Ba$_{2}$Y$_{9}$P$_{8}$ (space group R$\bar{3}$m) | r2SCAN+rVV10 | formation energy: -1.56 eV/atom
SnIrO$_{4}$ (space group Cmmm) | r²SCAN | shear modulus: 89 GPa | Young's modulus: 236 GPa
MnNiAs (space group F-43m), (110) surface | r²SCAN | work function: 4.44 eV
MgIr2O4 (space group Fd-3m) | r²SCAN | net magnetic moment: 0.00 μB/atom
InSbSi$_{2}$Te$_{6}$ (space group R3), temperature: 600, bands: hse06, doping: 19 | Boltzmann transport at a constant relaxation time (r2SCAN's bands fitted to HSE06's, with spin-orbit coupling) | Seebeck coefficient with 10¹⁹ electrons per cm³ at 600 K from the bands alone: -394 μV/K | conductivity mass with 10¹⁹ electrons per cm³ at 600 K: 0.41 mₑ | complexity factor with 10¹⁹ electrons per cm³ at 600 K: 4.2 | peak power factor with electrons at 600 K for 10 fs: 28.6 μW/(cm K²) | peak power factor with electrons at 600 K for 10 fs along the best axis: 41.1 μW/(cm K²) | ratio of the best axis's peak power factor with electrons at 600 K to the worst axis's at that doping: 10.9
CaHfZrN$_{3}$ (space group P3m1) | GGA-PBEsol | shear modulus: 151 GPa | Young's modulus: 364 GPa
PdPtS$_{2}$ (space group P4$_{2}$/m), temperature: 300 | r²SCAN | lattice thermal conductivity along c at 300 K by the Boltzmann equation in r2SCAN: 24.42 W/(m K) | rise in the lattice thermal conductivity in r2SCAN at 300 K with one isotope of each element: 9.0 %
Y2PtO5 (space group C2/m), (111) surface | GGA-PBEsol | surface energy: 1.37 J/m2
Cs3GaOS2 (space group No. 14) | r²SCAN | volume: 31.7 Å³/atom
MgCrIrS$_{4}$ (space group Imma), (211) facet | r²SCAN (remark: may be polar) | surface energy: 1.00 J/m2
Sc2ZnB6 (space group No. 166) | r²SCAN | shear modulus: 133 GPa | Young's modulus: 322 GPa
Th$_{3}$PaC$_{4}$ (space group Cmmm) | linear response in PBEsol | electron-phonon coupling λ: 1.00
Cu3AgBe2 (space group No. 44) | r²SCAN | volume: 11.3 Å³/atom
K$_{4}$Ga$_{3}$AlO$_{8}$ (space group Pca2$_{1}$) | r²SCAN | volume: 14.9 Å³/atom
ScPt$_{2}$In (space group Fm$\bar{3}$m) | r²SCAN | formation energy: -1.01 eV/atom
LuBiB$_{15}$C$_{11}$N$_{15}$H$_{26}$Te$_{3}$ (space group P1) | r2SCAN+rVV10 | density: 2.95 g/cm³
TiNbO$_{4}$ (space group Pc) | r2SCAN+U | bulk modulus: 185 GPa
GaMoF6 (space group R-3), temperature: 300 | r2SCAN+U+rVV10 (remark: without scattering by spins) | lattice thermal conductivity in its best direction at 300 K by the Boltzmann equation in r2SCAN+U: 14.95 W/(m K) | mean lattice thermal conductivity with one isotope of each element at 300 K by the Boltzmann equation in r2SCAN+U: 12.01 W/(m K) | lattice thermal conductivity along a at 300 K by the Boltzmann equation in r2SCAN+U: 10.43 W/(m K) | lattice thermal conductivity along b at 300 K by the Boltzmann equation in r2SCAN+U: 10.43 W/(m K) | lattice thermal conductivity along c at 300 K by the Boltzmann equation in r2SCAN+U: 14.95 W/(m K)
Li$_{6}$Zn$_{2}$In$_{4}$Ga$_{8}$Se$_{12}$S$_{5}$ (space group P3m1) | r2SCAN+rVV10 | density: 4.51 g/cm³ | energy above competing phases: 40 meV/atom | cohesive energy: 3.45 eV/atom
MgAs$_{2}$ (space group P4$_{1}$2$_{1}$2) | r2SCAN+rVV10 | formation energy: -0.37 eV/atom
Hf$_{2}$CdN (space group P6$_{3}$/mmc) | r²SCAN | resistivity at 300 K of a square wire 8 nm wide in r2SCAN: 33.8 μΩ cm
CsAg$_{4}$GaSnAs$_{4}$Se$_{12}$ (space group I$\bar{4}$) | r2SCAN+rVV10 | formation energy: -0.34 eV/atom
Pd$_{6}$ThO$_{8}$ (space group Fm$\bar{3}$m), (211) facet | r²SCAN | work function: 4.97 eV
In$_{5}$As$_{3}$P$_{2}$ (space group C2) | HSE06, with r2SCAN's spin-orbit correction | calculated band gap in the photodiode: 0.74 eV
Ti$_{3}$GeO$_{8}$ (space group P$\bar{4}$m2), (100) facet | r2SCAN+rVV10 | surface energy: 1.12 J/m2
CaDy3Ni6P6O2 (space group Pmma) | Meep, on r2SCAN | wire-grid extinction ratio at 193 nm: 40.6 dB | wire-grid transmittance at 193 nm: 28 %
TlGaSi7Te12 (space group P1) | HSE | calculated band gap: 2.36 eV
Mo$_{5}$P$_{4}$Te$_{2}$ (space group R3m), spin-orbit: if heavy | the Boltzmann equation for a metal (on r2SCAN's electron-phonon coupling, with PBEsol's spin-orbit correction) | phonon-limited resistivity at 300 K in r2SCAN, with any correction for spin-orbit coupling: 28.44 μΩ cm | phonon-limited resistivity at 300 K along the best direction: 18.98 μΩ cm | ratio of the highest to the lowest resistivity by direction: 492.75 | mean free path of electrons at 300 K in r2SCAN, with any correction for spin-orbit coupling: 9.1 nm | Drude lifetime of the electrons at 300 K in r2SCAN, with any correction for spin-orbit coupling: 18.0 fs | resistivity at 300 K of a square wire 8 nm wide in r2SCAN, with any correction for spin-orbit coupling: 30.5 μΩ cm
CoTiTe (space group F$\bar{4}$3m) | r²SCAN (remark: the magnetic order is undecided) | largest atomic moment: 0.46 μB | magnetisation: 0.14 T | size of the spin polarisation at Fermi level: 42 % | lead of parallel spins over the best other order: 2 meV per magnetic atom
Li$_{6}$Ag$_{3}$Sn (space group P4/mmm), (105) facet | r²SCAN | work function: 3.33 eV
ZnAl2SnAs4 (space group I-4), temperature: 300, bands: hse06, carriers: electrons, doping: 19 | strained cells' levels (r2SCAN, without spin-orbit coupling) | electrons' deformation potential: 3.7 eV
SrLa$_{5}$BiS$_{7}$ (space group P1) | r²SCAN | calculated band gap: 1.16 eV